Computed values

crystal; space group; theory; permittivity at 633 nm (ε1); permittivity at 633 nm (ε2)
Mg2Ni3Ir; #194; r2SCAN meta-GGA; -5.7; 24